First-principles data

slab model of the cubic ZrO2 (111) surface (Fm-3m, free-standing, 4 cation layers), clean slab with symmetry constraints | r2SCAN+rVV10 (remark: not checked against measurements; keeps its phase only while its symmetry is held) | effective coordination number (ECoN) of cation layer 1, counted from the surface (average of the two surfaces) 7.0 | effective coordination number (ECoN) of cation layer 2, counted from the surface (average of the two surfaces) 8.0
a free-standing (101) film of 8 cation layers cut from polar orthorhombic (Pca21) HfO2, polar axis c, at -3% biaxial strain, bare, faces named by its polarization as cut | r2SCAN+rVV10 (remark: not checked against measurements; the film left that phase as it relaxed, and what it became depends on the search) | effective co-ordination number of cation layer 1, counting inwards from the face with positive bound polarisation charge 4.6 | effective co-ordination number of cation layer 2, counting inwards from the face with positive bound polarisation charge 6.4 | effective co-ordination number of cation layer 3, counting inwards from the face with positive bound polarisation charge 6.2 | effective co-ordination number of cation layer 4, counting inwards from the face with positive bound polarisation charge 6.4 | effective co-ordination number of cation layer 5, counting inwards from the face with positive bound polarisation charge 6.4 | effective co-ordination number of cation layer 6, counting inwards from the face with positive bound polarisation charge 6.2
free-standing Hf0.5Zr0.5O2 slab (parent phase: tetragonal P42/nmc, orientation: (101), cation layers: 5), hkl for a 3.6 × 3.6 × 5.2 Å cell, Hf/Zr planes alternating, 1 × (O → 2 Cl) per face per 45 Å² | r2SCAN+rVV10 (remark: not checked against measurements) | effective coordination number (ECoN) of cation layer 1, counted from the surface (average of the two surfaces) 6.0 | effective coordination number (ECoN) of cation layer 2, counted from the surface (average of the two surfaces) 6.8 | effective coordination number (ECoN) of cation layer 3, counted from the surface (average of the two surfaces) 6.8